reaction SiN(CH3)2* + H* → HN(CH3)2* + Si* on Si-terminated C54-TiSi2(111)
functional: rev-vdW-DF2
remark: the saddle is only one stage's, and another may be higher; DFT didn't follow the whole path
N-Si distance in the transition state (breaking bond): 1.86 Å
N-H distance in the transition state (forming bond): 1.56 Å
magnitude of the transition state's imaginary frequency (rigid slab): 952 cm-1
net Bader charge on the adsorbate in the transition state: -0.23 e
zero-point correction to the forward barrier: -0.06 eV

the reaction SiCl2N(C(CH3)(NCH3))(CH3)* → Me-amd* + SiCl2* on Si-terminated NiSi2(111), Me-amd: N,N'-dimethylacetamidinate
functional: rev-vdW-DF2
N-Si distance in the transition state (breaking bond): 3.00 Å
magnitude of the transition state's imaginary frequency (rigid slab): 63 cm-1
net Bader charge on the adsorbate in the transition state: -0.73 e
zero-point correction to the forward barrier: -0.04 eV

reaction Si(CH3)3(N(C(CH3)(NCH3))(CH3))* → Me-amd* + Si(CH3)3* on Ir(111), Me-amd: N,N'-dimethylacetamidinate
functional: rev-vdW-DF2
N-Si distance in the transition state (breaking bond): 2.21 Å
magnitude of the transition state's imaginary frequency (rigid slab): 155 cm-1
net Bader charge on the adsorbate in the transition state: 0.16 e
zero-point correction to the forward barrier: -0.01 eV

reaction Si(CH3)3(N(C(CH3)(NCH(CH3)2))(CH(CH3)2))* → iPr-amd* + Si(CH3)3* on Co(0001), iPr-amd: N,N'-diisopropylacetamidinate
functional: rev-vdW-DF2
N-Si distance in the transition state (breaking bond): 2.51 Å
magnitude of the transition state's imaginary frequency (rigid slab): 161 cm-1
net Bader charge on the adsorbate in the transition state: -0.55 e
zero-point correction to the forward barrier: -0.08 eV

the reaction SiHN(CH3)2* → N(CH3)2* + SiH* on Mo(111)
functional: rev-vdW-DF2
N-Si distance in the transition state (breaking bond): 2.52 Å
magnitude of the transition state's imaginary frequency (rigid slab): 183 cm-1
net Bader charge on the adsorbate in the transition state: -0.77 e
zero-point correction to the forward barrier: -0.06 eV

SiN(CH3)2* dissociation to N(CH3)2* + Si* at the Si-terminated Mo5Si3(110) surface
functional: rev-vdW-DF2
N-Si distance in the transition state (breaking bond): 2.24 Å
magnitude of the transition state's imaginary frequency (rigid slab): 258 cm-1
net Bader charge on the adsorbate in the transition state: -0.09 e
zero-point correction to the forward barrier: -0.03 eV